formula; case; functional; remark; result
amorphous SiO2 with 4.1 OH per nm²; etch step (*O)2SiF2 + H2O(g) → (*O)SiF2(OH) + *OH (H2O breaking the Si-O back bond), at a site where one Si atom starts bonded to F at 1.58, F at 1.58, O at 1.59, O at 1.61 Å, 1.45 nm² cell; HSE06-D3(BJ)//r2SCAN+rVV10; "r2SCAN+rVV10 missed its lab check on barriers; one patch of a glass that a learned potential made; one site of one small amorphous model; the reference surface relaxed to a lower form; the surface is metastable, as it has a lower form"; "activation barrier (from the adsorbed state) 0.98 eV; transition-state energy (relative to the separated reactants) 0.62 eV; reverse barrier 0.84 eV; overall barrier (largest rise from any state to a later one) 0.98 eV"
bare Si(001)-2×1 surface; reaction H2O(g) → OH* + H* (dissociative adsorption) at neighbouring atoms of two dimers in one row (bare Si and bare Si), 2.36 nm² cell; rev-vdW-DF2//r2SCAN+rVV10; "r2SCAN+rVV10 missed its lab check on barriers; the path was followed in a higher electronic state"; "activation barrier (from the adsorbed state) 0.27 eV; transition-state energy (relative to the separated reactants) -0.52 eV; reverse barrier 1.61 eV"